We ran r²SCAN+rVV10 on an AuN5O14(12-1) slab (P2_1/c) and found that its specific surface energy is 0.24 J/m2.
When an AgAu2Ca2(101) slab (Immm) is calculated with r²SCAN, the specific surface energy is 0.84 J/m2.
We ran r²SCAN on a Fe6Ga5(010) slab (C2/m) and found that its specific surface energy is 1.72 J/m2.
We ran r²SCAN on a Ca7GaIr16O48(111) slab (Cm) and found that its specific surface energy is 0.87 J/m2.